PBEsol on HSE06 geometries gives La replacing Zr (La_Zr) in m-ZrO2 (charge +1, spin 1, about C1 symmetry, nucleus: La with 7 O at 2.32 to 2.42 Å, part of the defect, 2.35 Å from the atom with the most spin) (remark: a lower, rearranged state exists) a spin density integrated over the atom's Voronoi cell of 0.044 electrons. HSE06 on r2SCAN geometries predicts that heavily germanium-doped 4H-SiC (P6_3mc) with 1.56% carbon-site substitution (7.6×10²⁰ cm⁻³) (neutral dopant in a periodic supercell, quasi-cubic site with 4 Si neighbors, undoped r2SCAN lattice parameters, 3m site symmetry, without SOC) (remark: not checked against measurements; another form is close in energy, and other methods may prefer it; the valence band edge is ill-defined) has a calculated mean energy of the Ge p level in the gap (above the valence band edge) of 0.020 eV, a calculated bottom of the Ge p level in the gap (above the valence band edge) of -0.10 eV, a calculated top of the Ge p level in the gap (above the valence band edge) of 0.12 eV, an electron occupancy of the Ge p-derived defect level in the gap of 100 % and a share on Ge of the Ge p level in the gap of 26 %. HSE06 predicts that Er replacing Zn (Er_Zn) in ZnInGaO4 [R3m] (ordered structure, +1 charge state) (remark: its small supercell probably lowers the symmetry) has a radial distance R of the 3 nearest O atoms from Er of 2.11 Å, a spring constant along the Er–O axis for each of the 3 nearest O atoms of 10.8 eV/Å², an Er–O distance (4th nearest O atom) of 2.11 Å, a k_stretch(Er–O) for the 4th nearest O of 9.7 eV/Å², an Er–O distance (5th nearest O atom) of 2.38 Å and a k_stretch(Er–O) for the 5th nearest O of 1.3 eV/Å². one-shot HSE06 on r2SCAN+rVV10 orbitals and geometries gives a vacuum-separated HfO2 (101) slab containing 6 cation planes and constructed from the tetragonal structure (space group P42/nmc) (Miller indices referred to a 3.6 × 3.6 × 5.2 Å cell, clean surfaces, 1 Ca substituting for Hf and 1 O vacancy per 45 Å² cell, dopants in the central layers) (remark: not checked against measurements; the doped film is only metastable; the k-mesh can miss a band edge) an ionization potential (IP) at the face with the higher vacuum level of 7.90 eV, an ionization energy of the surface with the lower vacuum level of 7.66 eV, an electron affinity χ on the side with the higher vacuum level of 2.15 eV, an electron affinity relative to the lower of the film's two vacuum levels of 1.91 eV and a calculated VBM–CBM gap (counting any surface states) of 5.8 eV. B3LYP-D4/C-PCM with 12 explicit outer waters gives the aqueous species Pt(NH3)(H2O)3²⁺ (square-planar geometry, singlet state) an average Pt–NH3 bond length of 2.034 Å, an average Pt–OH₂ bond length of 2.056 Å, a number of hydrogen bonds donated to outer-sphere water molecules of 8 and a number of HOH···solute hydrogen bonds from the outer waters of 2. r²SCAN gives vacancy-assisted diffusion of substitutional B on Si sites in MnP-type NiSi (path: the lowest for long-range travel along one line) (remark: a rival form or path lies close; not checked against measurements) a migration volume (positive if pressure raises the barrier) of 3.1 Å3, a ∂E_m/∂ε_biax in the (001) plane, tensile strain positive of -3 meV/% and a slope of the hopping barrier versus tensile strain for uniaxial loading along [100] of -41 meV/%. HSE06 ΔSCF on r2SCAN+rVV10 geometries gives a surface O atom (bonded to 4 Hf; 2.6 Å below the surface's top heavy atom; one of 4 alike) of bare m-HfO2(001) surface (remark: its lab check passed, but had no case like this; the surface is metastable, as it has a lower form) an O 1s XPS binding energy on the vacuum scale with single-line experimental calibration of 536.14 eV and an E_B(O 1s) − E_B(substrate O 1s) of 0.09 eV. r²SCAN gives an O atom (bonded to 3 In and 1 Zn; 2.94 Å from the defect) at interstitial H (charge -1; as a hydroxyl; nearest metals Zn at 2.3 Å, Zn at 2.4 Å, In at 2.5 Å, In at 2.7 Å and In at 3.3 Å) in amorphous 2:1:2 indium-gallium-zinc oxide (remark: not checked against measurements; a learned potential made the glass; metals trap two of the electrons, and in HSE06 such forms are almost never as stable as charge +1; includes a lasting rearrangement of the glass; without the cell's charged background, about 0.2 eV higher per unit of positive charge; with the core hole its sign may differ) an O 1s XPS binding energy shift (initial-state approximation) referenced to the mean of all O sites in the defect-free film of 0.27 eV and an O 1s BE shift (initial state only, same atom, defective minus pristine) of -0.23 eV.